Calculated properties

* WMoO6 (Pmc21): LAK electron band mass 0.84 m₀
* I$_2$KNa (R-3m, no. 166): PW91 electron band mass 0.31 m₀